DFT results

antiparallel bilayer of H-WTe2 in AbA CbC stacking, anion positions in capital letters, lowest atomic plane first | r2SCAN+rVV10 (remark: not checked against measurements) | ΔE relative to AbA BaB stacking: 40.36 meV per unit cell
bilayer of H-WSTe (Te-W-S from the bottom) on H-WSTe (S-W-Te from the bottom) in AbA CbC stacking, anion positions in capital letters, lowest atomic plane first | optB86b-vdW (remark: not checked against measurements; sensitive to the choice of valence shells) | ΔE relative to AbA BaB stacking: 52.92 meV per unit cell | interlayer distance between facing atomic planes: 3.815 angstrom
a bilayer of H-MoSTe (S-Mo-Te from the bottom) on H-MoSTe (Te-Mo-S from the bottom) with its upper layer shifted 5/12 of the cell's long diagonal from AbA AcA stacking, sites lettered from the bottom, anions in capitals, AbA BaB is at 1/3 | r2SCAN+rVV10 (remark: not checked against measurements) | ΔE relative to AbA BaB stacking: 7.49 meV per unit cell | interlayer distance between facing atomic planes: 3.111 angstrom
bilayer of H-WSeTe (Se-W-Te from the bottom) in AbA CbC stacking, anion positions in capital letters, lowest atomic plane first | rev-vdW-DF2 (remark: not checked against measurements; sensitive to the choice of valence shells) | ΔE relative to AbA BaB stacking: 35.77 meV per unit cell | interlayer distance between facing atomic planes: 3.443 angstrom